First-principles data

## NiPdAu$_4$Sn$_8$ (No. 12)
r2SCAN results
density of states N(E) averaged over approximately E$_F$ ± 0.4 eV: 0.399 states/eV per atom
mixing energy relative to PdAu$_2$Sn$_4$ and NiAu$_2$Sn$_4$ in the R$\bar{3}$m structure: 1.124 meV atom⁻¹